First-principles data

| Crystal | System | Method | Distance from the Sn atom to its nearest neighbour, S (charge 0) [Å] | Displacement of the Sn atom from the lattice site (charge 0) [Å] | Distance from the Sn atom to its nearest neighbour, Sb (charge -2) [Å] | Displacement of the Sn atom from the lattice site (charge -2) [Å] |
|---|---|---|---|---|---|---|
| orthorhombic Sb2S3 | Sn-for-S substitution (Sn(S)), Wyckoff position 4c, coordinated by 3 Sb at an average distance of 2.75 Å | r²SCAN+rVV10 | 2.60 | 0.74 | 2.83 | 0.27 |